Computed values

Q: What does r2SCAN give for Tl2Pd3S4 [Fddd]?
A: The formation energy is -0.5 eV/atom.

Q: What does r²SCAN+U give for hexagonal NaBa$_{2}$Fe$_{3}$O$_{9}$ [#194]?
A: The largest atomic magnetic moment is 3.85 μB, the saturation magnetization is 0.00 T and the energy change from FM to the most stable non-FM ordering is -9.3 meV per magnetic atom.